compound & symmetry & theory & result \\
\hline
Ba$_{4}$PbBi$_{3}$O$_{12}$ & R-3, No. 148 & DFT (r2SCAN) & ρ 7.98 g/cm³; energy above the convex hull of competing phases 6 meV/atom; cohesive energy per atom 4.57 eV per atom; density of states at the Fermi level 0.10 per eV per atom \\
Cr(IO3)3 & P63 & DFT (r2SCAN) & ρ 5.01 g/cm³; energy above the convex hull of competing phases -26 meV/atom; cohesive energy per atom 3.22 eV per atom \\